r²SCAN predicts that potassium dichloroargentate(I) (space group #164) has a direction-averaged hole mass mh (harmonic mean) of 1.621 mₑ. vdW-DF-cx gives TiGeO4 (space group #30) (remark: doubtful) a direction-averaged hole mass mh (harmonic mean) of 1.846 mₑ. r2SCAN+rVV10 predicts that BaSrZr2O6 (space group P4/mmm) has an electron effective mass of 0.51 mₑ. LDA predicts that L11 NiCu (space group R-3m) has an atomic volume of 10.4 Å3/atom.